Computed values

At the ωB97M-V/SMD//B3LYP-D4 with no outer waters level, [Ce(SO3)(H2O)7]+ (solvent: water) (capped square antiprismatic, doublet, ligand bound by 2 O; ligand, in any protonation state: sulfite) shows a smallest Wiberg bond order of the Ce–O bonds to the ligand of 0.34, a maximal Wiberg bond index from Ce to a ligand O atom of 0.47, a lowest Wiberg index between cerium and an aqua ligand of 0.25 and a max. WBI(Ce–OH2) of 0.29.